Computed values

ordered Hf0.5Zr0.5O2 (space group No. 7), complex formed by La replacing Zr and Al replacing Zr (LaZr–AlZr), ordered arrangement of the alloy atoms
functional: HSE
binding energy Eb (energy cost of separating the pair) for Al_Zr^- + La_Zr^- ⇌ (Al_Zr–La_Zr)^2-: 0.15 eV

Gd-Zn-Sn compound GdZnSn2 (space group No. 129), (001) face, terminated by 2 Sn over Gd
functional: r²SCAN
work function Φ: 4.66 eV

boron subarsenide (B6As), Sn replacing As (SnAs), in the growth regime where the defect forms most readily
functional: r2SCAN with HSE06 band edges
remark: further charges may be stable
E_form (EF at midgap): 1.86 eV

magnesium zinc selenide (MgZn2Se3) (space group No. 9), interstitial Se (Se_i), in the growth regime where the defect forms most readily
functional: r2SCAN with HSE06 band edges
remark: further charges may be stable
E_form (EF at midgap): 1.97 eV

calcium titanium phosphate (space group No. 148), neutral O vacancy (VO), 18f position, fractional coordinates 0.07, 0.21, 0.69, oxygen-rich environment
functional: r²SCAN
ΔEf: 4.54 eV

MgO (space group Fm-3m), self-trapped hole
functional: r²SCAN
stabilisation energy of the self-trapped state: 0.33 eV
energy level above the valence band maximum: 1.12 eV
distortion energy E_dist: 0.79 eV

orthorhombic beryllium silicon nitride, antisite Si on the N sublattice (SiN), 4a position with (x, y, z) = (0.08, 0.62, 0.37)
functional: r2SCAN with HSE06 band edges
remark: further charges may be stable
acceptor ionization energy (0/-): 3.90 eV
(0/-) level's depth below the conduction band minimum: 2.60 eV

antiferroelectric lead(II) zirconate (001), terminated by Pb2O2 over 2 O, from the bulk band edges
functional: r²SCAN
EA: 1.55 eV

podlesnoite (BaCa2(CO3)2F2), (110) face, terminated by O over C
functional: r²SCAN
surface energy per unit area: 0.62 J/m2

BPS4 (space group I222), As on S's site
functional: DD-RSH-CAM
(+/0) level relative to the valence band maximum: 1.32 eV
donor ionization energy (+/0): 2.63 eV
acceptor ionization energy (0/-): 2.70 eV
(0/-) level's depth below the conduction band minimum: 1.25 eV

cubic diamond (carbon), complex formed by Be at a substitutional site and B at a substitutional site (BeC–BC)
functional: HSE
remark: shallow levels aren't counted
highest charge state in which the defect is stable: 0 e
lower limit of the stable charge-state range: -2 e

germanium, Be at a substitutional site (BeGe)
functional: HSE
remark: further charges may be stable
acceptor ionization energy (0/-): 0.01 eV
(0/-) level's depth below the conduction band minimum: 0.75 eV
(-/2-) level relative to the valence band maximum: 0.05 eV
(-/2-) level's depth below the conduction band minimum: 0.72 eV
experiment: Ge (Fd-3m): defect level above the valence band = 24 meV (for Be, acceptor, photoionisation energy), defect level above the valence band = 0.06 eV (for Be, acceptor), defect level above the valence band = 24.81 meV (for Be, double acceptor, first level, optical ionisation), defect level above the valence band = 24.5 meV (for Be, double acceptor, first level)

C18H15CrNO3 (space group No. 2), N vacancy (VN)
functional: r2SCAN+rVV10 with HSE06 band edges
acceptor ionization energy (0/-): 2.36 eV
(0/-) level's depth below the conduction band minimum: 1.62 eV

Nb2(PO4)3 (001) (space group No. 15), terminated by NbO2 over O
functional: r²SCAN
work function Φ: 6.04 eV

La-Pd-Al compound LaPdAl4 (space group No. 63), (001) face, terminated by a half layer of Al over Al and LaPdAl
functional: r²SCAN
displacement of surface aluminum atoms away from the middle of the slab: -0.47 Å

Cu2SiS3 (space group No. 36), interstitial Si (Si_i), in the growth regime where the defect forms most readily
functional: r2SCAN with HSE06 band edges
formation energy at the VBM for charge state +2: 2.37 eV
formation energy at the VBM for charge state +1: 3.33 eV
formation energy at the VBM for charge state 0: 3.36 eV
formation energy at the VBM for charge state -1: 4.69 eV
formation energy at the VBM for charge state -2: 6.45 eV

Cu2AlBSe4 (space group No. 82), Eu replacing Cu (EuCu), Wyckoff 2c, x = 0, y = 0.5, z = 0.25
functional: r2SCAN with HSE06 band edges
remark: further charges may be stable
E_ZPL (hole capture, initial charge 0): 2.26 eV
reorganisation energy λ for hole capture by a centre of charge 0: 0.62 eV
average phonon energy ⟨ħω⟩ for hole trapping at a defect of charge 0: 23 meV
lower bound on the Huang–Rhys factor S for hole capture in charge state 0: 27.1
classical energy barrier for hole capture by multiphonon emission at charge 0: 1.08 eV
photoluminescence peak energy for radiative recombination of a valence-band hole with the defect in charge state 0: 1.64 eV

lanthanum magnesium germanide (La4Mg7Ge6) (space group No. 12), (100) face, terminated by La over Mg
functional: r²SCAN
surface energy per unit area: 0.89 J/m2

SrAlB3O7 (110) (space group No. 67), terminated by a half layer of BO over O
functional: r²SCAN
displacement of surface boron atoms away from the middle of the slab: -0.13 Å
displacement of surface oxygen atoms away from the middle of the slab: -0.82 Å

2H-tungsten(IV) selenide, complex formed by a W vacancy and Ta replacing W (VW–TaW)
functional: HSE
remark: Ta_W–v_W(-3) may not be converged; another spin is within 0.1 eV
total magnetization for charge state q = -3: 0 μB

gallium monoarsenide, complex formed by S replacing As and Cu replacing Ga (SAs–CuGa)
functional: HSE
binding energy Eb (energy cost of separating the pair) for Cu_Ga^- + S_As^+ ⇌ (Cu_Ga–S_As)^0: 0.70 eV
binding energy Eb (energy cost of separating the pair) for Cu_Ga^2- + S_As^+ ⇌ (Cu_Ga–S_As)^-: 0.96 eV

sodium platinum titanium oxide (Na4Pt3TiO8) (space group No. 12), O vacancy (VO), 8j site at (0.04, 0.26, 0.32), most favorable growth conditions for the defect
functional: r2SCAN with HSE06 band edges
remark: further charges may be stable
formation energy at the VBM for charge state 0: 1.55 eV

Cd3TeS2 (space group No. 43), H interstitial (H_i)
functional: r2SCAN+rVV10 with HSE06 band edges
(+/-) level relative to the valence band maximum: 1.46 eV
(+/-) level's depth below the conduction band minimum: 0.21 eV

Ba2GaBiP (space group P21/m), (001) surface, ending in Ba over Bi
functional: r2SCAN+rVV10
displacement of surface barium atoms away from the middle of the slab: -0.17 Å